Computed values

| compound | symmetry | functional | remark | maximum zone-center phonon frequency (no LO-TO splitting) [1/cm] |
|---|---|---|---|---|
| Cd₃MgS₂Te₂ | Pmm2, orthorhombic | r²SCAN | without LO-TO splitting | 315 |